DFT results

scalar-relativistic CCSD(T) run on isolated neutral P–As atom pair, lowest-energy state found, classical scattering from the repulsive branch, as a function of c.m. collision energy (remark: not checked against measurements) finished: momentum-transfer cross section (at 100 eV) = 3.42 Å², momentum-transfer cross section (at 300 eV) = 1.97 Å², momentum-transfer cross section (at 1000 eV) = 1.00 Å², momentum-transfer cross section (at 3000 eV) = 0.468 Å²
scalar-relativistic r²SCAN run on isolated neutral Y–Zr atom pair, lowest-energy state found, classical scattering from the repulsive branch, as a function of c.m. collision energy (remark: not checked against measurements) finished: momentum-transfer cross section (at 100 eV) = 4.89 Å², momentum-transfer cross section (at 300 eV) = 3.10 Å², momentum-transfer cross section (at 1000 eV) = 1.66 Å², momentum-transfer cross section (at 3000 eV) = 0.859 Å²